Computed values

We ran r2SCAN+rVV10 on wurtzite AlN co-doped with Zn (8.33% of cation sites) and Si (8.33% of cation sites) ((0001) film, -1% biaxial strain, one Al40Zn4Si4N48 SQS) and found that its effective coordination number of Al is 3.9, its mean bond length of Al is 1.874 Å, its effective coordination number of Zn is 4.0, its mean bond length of Zn is 2.000 Å, its effective coordination number of Si is 4.0 and its mean bond length of Si is 1.772 Å. We ran RPBE//rev-vdW-DF2 on CO adsorbed on the Mo (110) facet (remark: the same calculation in rev-vdW-DF2 missed its lab check) and found that its adsorption energy (negative if bound) is -1.45 eV and its formation energy (against CH4(g), H2O(g) and H2(g)) is 1.27 eV. When the reaction Hf* + 4 F* + NH3(g) → Hf vacancy + HfF4(NH3)(g) at a top Hf atom (originally bonded to 6 F) on HfF4(100) (1.52 nm² cell) is calculated with r2SCAN+rVV10 (remark: not checked against measurements), the overall reaction energy per atom removed is 2.52 eV. When a Ti atom (bonded to 5 N at 1.94 to 2.13 Å; in the electrode's outer plane) in a stack of amorphous Ta2O5 between TiN(001) electrodes with 5.2 more O per nm² is calculated with LAK ΔSCF on r2SCAN geometries (remark: atoms' shifts narrowly missed their lab check; one small model of the interface), the core-level Ti 2p3/2 binding energy (from the Fermi level, calibrated to one measured line) is 455.34 eV and the core-level Ti 2p binding-energy shift (relative to the mean line inside the electrode) is 0.42 eV.